Hf1 Pt1 Se4 (space group P2/m, monoclinic), +1% equibiaxial strain in (100) by PET-OMat-S+D3(BJ) (machine-learned potential) => cell volume per atom 22.8 Å³/atom
Co3 Mn1 (space group R-3m, rhombohedral), -1% equibiaxial strain in (0001) by PBEsol => a-axis lattice constant 7.833 Å, cell parameter along the c axis 2.452 Å, volumetric mass density 8.861 g/cm^3, mean nearest-neighbor separation 2.404 Å, minimum first-shell distance around Co 2.404 Å, d_max from Co to its first coordination shell 2.452 Å